Computed values

Crystal; Space group; Case; Theory; Substitution energy [eV]
orthorhombic GeSi₃C₃Sn; No. 38; substitutional N on the C site (N_C) (4-fold site), 1 in 12; r2SCAN meta-GGA; -1.38
monoclinic Zr₂TiSnS₈; No. 10; substitutional Te on the S site (Te_S) (site 2 of 4), 1 in 16; DFT-LDA; 1.32
CoPdCuSn; P3m1; Ni substituting for Co, 1 in 9; r2SCAN+rVV10; -0.97
AlB2-type TaB2; P6/mmm; Nb substituting for Ta, 1 in 8; optB86b-vdW; -0.33